Calculated properties

Calculations on H interstitial in amorphous In-Ga-Mg-O (In:Ga:Mg = 1:1:1) (realization no. 3 of the 154-atom cell) with HISS + transition-state theory with r²SCAN prefactors (remark: a learned potential made the glass; the activation energy is too high, to judge by measurements on In-Ga-Zn oxides) yield a log10 of the defect diffusion coefficient in cm²/s at 100 °C, with the Fermi level at the CBM and trapping at charge -1 of -21.9, a log10 of the defect diffusion coefficient in cm²/s at 200 °C, with the Fermi level at the CBM and trapping at charge -1 of -17.5, a log10 of the defect diffusion coefficient in cm²/s at 300 °C, with the Fermi level at the CBM and trapping at charge -1 of -14.6 and a log10 of the defect diffusion coefficient in cm²/s at 400 °C, with the Fermi level at the CBM and trapping at charge -1 of -12.6.